Simulation summary

With r²SCAN, we obtain for Nb3WRe (Cmcm) an average Bader charge of Nb of 0.66 e, an average Bader charge of W of -0.64 e and an average Bader charge of Re of -1.33 e. With r²SCAN+rVV10, we obtain for Y2AlTe (Cmcm) an Y 4d electron count per atom (filled states) of 2.1, a band center ε_4d − E_F of occupied Y states of -2.16 eV, an Al 3p electron count per atom (filled states) of 2.4, a band center ε_3p − E_F of occupied Al states of -1.73 eV, a Te 5s electron count per atom (filled states) of 1.6 and a band center ε_5s − E_F of occupied Te states of -12.41 eV.